DFT results

## monoclinic Ga₅AlP₂NAs₃ (Pm)
DFT-PBE results
remark: doubtful: it includes the strain energy of another functional's geometry
Ga₅AlP₃As₃–Ga₅AlN₃As₃ mixing energy (Pm endmembers as reference): 38.03 meV atom⁻¹